Computed values

TiWAlC in P-6m2, #187, under 8 GPa; PBEsol+SOC; DOS within ~0.2 eV of EF 0.536 states/eV per atom
VN in P63mc, at 8 GPa; CHGNet 0.3.0 (machine-learned potential) (remark: doubtful: it relaxed to a cell whose proportions differ from the given one's by over 8%); lowest Γ-point phonon frequency excluding acoustic modes (imaginary reported as negative) 68.47 cm-1
Fe8Co3Si5 in Pm-3m, #221; DFT-PBE; magnetic moment per atom 0.78 Bohr magnetons per atom
SnZrSi2O8 in Amm2, at 1.5 GPa; DFT-PBEsol; V/N 10.7 Å3/atom
GeSiO4 in C2, #5; DFT-PBE; V/N 16.0 Å3/atom
ScInGa2O6 in P-3m1, #164, shear strain of +1.5% between the [0001] and [1-100] directions; SevenNet-0 (machine-learned potential); E_strain 0.712 meV per atom; shear stress 1.302 GPa
SnTi2O6 in C222, #21; SevenNet-l3i5 (machine-learned potential); formation energy per atom -2.45 eV per atom
TiO2-II in Pbcn, -1.5% biaxial strain in the (100) plane; DFT-PBE (remark: doubtful); CBM effective mass 2.10 m0; vs lab value: unstrained TiO2 (anatase, I41/amd): electron mass = 1 m_e (single crystal)